According to DFT-PBEsol, intermetallic Re3Co in P6_3/mmc, #194 has a near-Fermi-level density of states (DOS, window half-width ≈ 0.2 eV) of 0.918 states/eV per atom.

According to DFT-r2SCAN, intermetallic Co2AgCu2 in I4mm, #107 has an atomic volume of 12 Å3/atom.

At the MACE-MPA-0 (machine-learned potential) level, intermetallic CrVAl in I4mm, #107 shows a c44 of 100.9 GPa, a Poisson's ratio ν_H in the Hill approximation of 0.260, a longitudinal sound speed in the polycrystalline material of 7.255 km s⁻¹, a v_t (polycrystal) of 4.131 km s⁻¹ and a Debye temperature derived from elastic moduli of 574.6 K.

According to DFT-PBEsol, In3Al2PSb4 in C2, #5 (biaxial ε_∥ = -1.5%, (001) plane) has an electron band mass of 0.05 m0.